DFT results

- amorphous phase of InGaZnO4, reaction Ga-O + HCl → Ga-Cl + H-O of one molecule with one Ga-O bond, at one 1.91 Å bond picked for a low transition state and for a low product, with the attacked Ga bonded to 5 O, and the leaving O to 3 Ga at angles of 125° and 131° to the bond: r2SCAN+rVV10 (remark: a learned potential made the glass; the molecule falls apart with no barrier) calculated band gap E_g of the simulation cell (Γ point, product) 1.47 eV
- amorphous Si42C10O64 cell representing H-free SiOC with 9 at.% C, reaction Si-C + HBr → Si-Br + H-C of one molecule with one Si-C bond, at one 1.97 Å bond picked for a low transition state, with the attacked Si bonded to 2 O and 2 C, and the leaving C to 4 Si at angles of 84°, 104° and 129° to the bond: PBE0-D3(BJ) on r2SCAN+rVV10 geometries (remark: the glass is a bond-switching model) calculated Γ-point band gap of the cell before the molecule is introduced 6.84 eV, calculated HOMO–LUMO gap of the reactant-complex cell at Γ 6.79 eV, calculated zone-center band gap of the transition-state supercell 5.16 eV, calculated band gap E_g of the simulation cell (Γ point, product) 6.05 eV